interstitial H in amorphous In2O3 (in cells of 150 atoms), mean over sites by HSE06 (relaxed in HSE06) (remark: a learned potential made the glass; not checked against measurements; some of its traps are shallow in r2SCAN, and may ionise in a larger cell) -> energy as a hydroxyl beside two trapped electrons less that as a hydride (charge -1) -0.31 eV
H interstitial in amorphous In-Ta-O (In:Ta = 5:1), mean over sites by HISS (remark: a learned potential made the glass; not checked against measurements; some of its traps are shallow in r2SCAN, and may ionise in a larger cell) -> energy as a hydroxyl beside two trapped electrons less that as a hydride (charge -1) -0.43 eV